Calculated properties

regular arsenic-arsenic bond near the interface of Al2O3 with the arsenic-terminated (001) face of GaAs, 1.0 Å into the GaAs from interface 1, the upper As-terminated (001) face of GaAs against Al2O3, total charge 0, reaction: As-As + NH3 → As-NH2 + H-As
functional: HSE06
remark: one path at one site in one model; the products have a lower arrangement; not checked against measurements
energy of the final state relative to the neutral site alone and NH3 in the gas: 1.50 eV